Simulation summary

monoclinic NaCoVSiO6 (C2) by r2SCAN+U => computed minimum direct energy gap 2.18 eV
hexagonal zinc titanium nitride (ZnTiN2) (P63mc) by HSE06 => computed minimum direct energy gap 2.47 eV, ρ 5.55 g/cc
Pb2ZnF6 (I4/mmm) by HSE06 => computed minimum direct energy gap 6.09 eV, ρ 7.76 g/cc, E_compound − E_competing phases 37 meV per atom
tetragonal SrCa4O5 (I4/m) by HSE06 => computed minimum direct energy gap 5.23 eV, ρ 3.76 g/cc, E_compound − E_competing phases 22 meV per atom
trigonal K3Sn2HO3 (P-3m1) by HSE06 => computed minimum direct energy gap 2.69 eV
TlBS3 (P21/c) by PBE => computed minimum direct energy gap 1.88 eV
CsIn4S5 (C2/m) by r2SCAN => computed minimum direct energy gap 1.05 eV
brucite (magnesium dihydroxide) by HSE06 => computed minimum direct energy gap 6.45 eV
triclinic Ni2Mn3V3O12 (P1) by r2SCAN+rVV10 => computed minimum direct energy gap 0.31 eV
orthorhombic CsAuTe (Pnma) by r2SCAN => computed minimum direct energy gap 2.07 eV
tetragonal Tl2AlF5 (P4/mmm) by HSE06 => computed minimum direct energy gap 5.08 eV
CsAsS2 (P21/c) by HSE06 => computed minimum direct energy gap 3.36 eV
orthorhombic NaOH·2H2O (Pmn21) by r2SCAN+rVV10 => computed minimum direct energy gap 4.83 eV
LiAlS2 (F-43m) by HSE06 => computed minimum direct energy gap 1.21 eV
P2Se2S (Cmc21) by HSE06+D3 => computed minimum direct energy gap 2.09 eV, ρ 3.43 g/cc, E_compound − E_competing phases 63 meV per atom
tetragonal Ag4GeS4 (P-421c) by PBE => computed minimum direct energy gap 0.32 eV